With r2SCAN+rVV10, we obtain for In2Sn2S5 (C2/m) a density of 5.13 g/cm^3, an energy relative to competing phases of 90 meV per atom, an atomization energy per atom of 3.64 eV atom⁻¹ and a Fermi-level density of states of 0.20 per eV per atom.

Calculations on Sr2TiReO6 (I4/m) with r2SCAN yield a shear modulus G of 92 GPa and a Young modulus of 238 GPa.

With r2SCAN+rVV10, we obtain for MgAlPO (I-4m2) a theoretical Eg^dir of 1.55 eV.

Calculations on a K4HgP2(0001) slab (R-3m) with r2SCAN+rVV10 yield a surface energy per unit area of 0.24 J/m^2.

Calculations on Ca3Ru2O7 (Cmc21) with r2SCAN yield a volume per atom of 12.1 Å3/atom.

With r2SCAN, we obtain for MnIn (P4/mmm) a volume per atom of 18.3 Å3/atom.

Calculations on YMnTe3 (P2/m) with HSE06+D3 yield a theoretical energy gap of 0.56 eV.

With r2SCAN+rVV10, we obtain for Ga2SiS5 (P42/m) a magnetic moment of 0.00 Bohr magnetons per atom.